Computed values

Compound  Space group  Theory  Remark  Volume [Å³ per atom]
RhZnBi4  P4/mmm, No. 123  DFT (PBEsol)  -  26
Co11Pb5  Pm-3m  DFT (PBEsol)  -  14
Ti6SnGePt  P-6  HSE06 hybrid DFT  -  17
HfV4W4  Imm2  DFT (PBEsol)  -  15
Rh2PtIn  I4/mmm, No. 139  DFT (PBEsol)  -  15
Al3GaPSb3  Pm  r2SCAN meta-GGA  -  27
TiIrNi2Ge2  P4mm  DFT (PBEsol)  -  13
W2Co3  Fdd2  DFT (PBEsol)  -  12
Ni4PdAl3  P4/mmm, No. 123  r2SCAN meta-GGA  -  12
PdPtSi4  Fdd2, No. 43  r2SCAN meta-GGA  -  16
MgTiNi2Bi2  I-42d, No. 122  PET-OMat-S (machine-learned potential)  -  19
CdZnSSe  Pmn21, No. 31  Stillinger-Weber (force field)  -  24
AgCu2Al2In2  Amm2, No. 38  HSE12s  -  18
CaCd2TeO6  R3, No. 146  r2SCAN meta-GGA  -  13
Hf2ZrSnO8  P-42m  r2SCAN meta-GGA  -  11
La4Pd3PtP2As2O4  Fmm2  r2SCAN meta-GGA  -  18
HfScAl3  C2, No. 5  DFT (PBEsol)  -  18
Ti4RhAl3  P1, No. 1  HSE06 hybrid DFT  -  16
Ti4InSnC2  P-6m2  r2SCAN meta-GGA  -  15
CaNbIr2Al  F222, No. 22  PBEsol+SOC  -  19
Rh4Al  I4/m, No. 87  DFT (PBEsol)  -  14
NbVMo3  Cmcm, No. 63  r2SCAN+rVV10  -  15
NiI3  P321, No. 150  DFT (PBEsol)  -  30
PtSeTe  P3m1, No. 156  PET-MAD-S 1.6 (machine-learned potential)  doubtful: it relaxed to a cell whose proportions differ from the given one's by over 8%  24